In₃Ir₉K₃Sn₈ [R32] | r²SCAN | rigidity modulus 22 GPa | E 56 GPa
millerite (NiS), nonmagnetic calculation | r²SCAN | ΔHf -0.45 eV per atom; vs observed: NiS (millerite, R3m): formation enthalpy -82 kJ/mol (298.15 K)
2H-LiS₂Ta | r²SCAN | density 6.64 g/cm³ | energy relative to competing phases 40 meV per atom | cohesive energy per atom 5.24 eV per atom
N₂NaNb [P2/c] | HSE06 | cell volume per atom 12.1 Å3/atom
SrCd3GeS6 [Cc], (100) surface | r²SCAN | specific surface energy 0.41 J m⁻²
CsP₃Th₂ [P3̄m1] | HSE06 | cell volume per atom 30.7 Å3/atom
L12 Al₃Lu [Pm3̄m] | r²SCAN | mean formation energy of a set of vacancies 1.33 eV
HMg₃Rh₄Tl₂ [I4/mmm] | GGA-PBEsol | magnetization M 0.00 μB per atom
Ca₂Pt₃Sm₃(0001) [P6₃/mcm] | r²SCAN | electron work function 2.72 eV
Ba₉F₂Hf₆O₂₃Sc₂ [I4/mmm] | r²SCAN | rigidity modulus 80 GPa | E 202 GPa
Ir₂Sr [Fd3̄m], neutral V_{Ir} center, under iridium-rich conditions | r²SCAN | formation energy E_f 1.29 eV
Al₄BeCuLi₃MgS₈Se₂ [P1] | HSE06 | calculated electronic band gap 4.08 eV